Computed values

compound; space group; method; remark; result
MgZr2In3; Cmmm; DFT-r2SCAN; metallic, and in good metals electrons carry most of the heat; "ratio of bulk to shear moduli (K/G) 1.62; longitudinal elastic wave velocity (v_l) 4.75 km s⁻¹; sound velocity v_T (shear mode) 2.76 km s⁻¹; mean acoustic wave velocity 3.07 km s⁻¹; Debye temperature 327 K; minimum lattice thermal conductivity κ_min 0.73 W/m-K"
intermetallic YVRu2; P4/mmm, #123; DFT-r2SCAN; -; E_form -0.26 eV per atom
C8H12CuN6O8; P21/c; r2SCAN+rVV10; -; E_form -0.30 eV per atom
intermetallic SmPdGa; Pnma, #62; DFT-r2SCAN; -; "C44 38.4 GPa; C55 10.5 GPa; C66 17.8 GPa"
silver hexafluoroarsenate(V); R-3, #148; DFT-r2SCAN; -; effective mass of holes in the c direction 19 m_e
intermetallic Ba3Rh4In2; C2/m, #12; DFT-r2SCAN; -; "electron occupation of the 5p subshell per indium atom 2.2; barycentre of the filled part of the In 5p band referenced to the Fermi energy -2.43 eV"
scandium(III) selenide; P-31c, #163; r2SCAN + spin-orbit coupling; -; "VB spin splitting 0.00 meV; coefficient α of the SOC-induced valence-band spin splitting 0.00 eV Å; conduction-band spin splitting 0.00 meV; conduction-band spin-splitting coefficient α 0.00 eV Å"
intermetallic ScCu3Al2; P6_3/mmc, #194; DFT-r2SCAN; -; "absolute value of the nuclear quadrupole coupling constant of aluminum 3.64 MHz; highest pure quadrupole resonance frequency of aluminum 1.09 MHz"
scandium palladium antimonide ScPd2Sb; Pmmn, #59; DFT-r2SCAN; -; DOS at E_F 0.12 per eV per atom
MgSnTe2; R-3m; r2SCAN+rVV10; -; "imaginary part of the interband dielectric function at 3 eV 33; imaginary part of the interband dielectric function at 5 eV 5.8"
intermetallic HfBe13; Fm-3c, #226; DFT-r2SCAN; -; "average atomic basin volume of hafnium from Bader analysis 14.6 Å^3; average atomic basin volume of beryllium from Bader analysis 8.4 Å^3"
intermetallic Y3ScIn; Cmcm, #63; DFT-r2SCAN; -; net magnetic moment μ 0.00 Bohr magnetons per atom